Computed values

Within HSE06 hybrid DFT, tetragonal (P42/nmc) ZrO2 with Sc on 9.38% of the cation sites and V on 9.38% of the cation sites (stress-free, one quasi-random Zr26Sc3V3O64 cell) (remark: not checked against measurements; the tetragonal cell is distorted, and is tetragonal only on average; the cell is held, and may deform if free) is found to have a mean optical dielectric constant of 4.77.